Calculated properties

Ti4AuAsN2 [P-6m2], Sn_{As} center, 1 in 4 / optB88-vdW / D(E) averaged from about 0.4 eV below to about 0.4 eV above EF: 0.606 states/eV per atom